* Ga4 In2 S3 Se3, freestanding sheet, uniaxially strained by +6% along a shortest lattice vector: r²SCAN+D3(BJ) computed band gap 1.91 eV
* Mg5Se2Te3 in C2/m, +2.25% shear strain between [100] and [010]: PBEsol+D3(BJ) computed band gap 0.76 eV